Calculated properties

Crystal; Symmetry; System; Functional; Remark; Result
a 4-atom Pt cluster on Ir(111); -; lowest flat-lying form; r²SCAN+rVV10; -; "d_min(Pt-Pt) in the cluster 2.59 angstrom; d_min(Ir_surf) 2.55 angstrom; cluster charge by Bader (QTAIM) partitioning -0.53 e; net spin magnetisation of the cluster by Hirshfeld partitioning 0.0 μ_B; metal–support adhesion energy of the whole cluster, with the free cluster held in its adsorbed shape (positive if bound) 12.90 eV"
Cu2O; Pn-3m; vacancy of O, charge 0, atom: O with 4 Cu at 1.85 to 1.94 Å, 3.4 Å from the defect; r²SCAN ΔSCF; such values missed their lab check; "ΔEB(O 1s) relative to the perfect crystal -0.31 eV; initial-state component of the oxygen 1s XPS chemical shift, referenced to the defect-free host -0.18 eV; final-state contribution to the O 1s core-level shift relative to the perfect crystal -0.13 eV"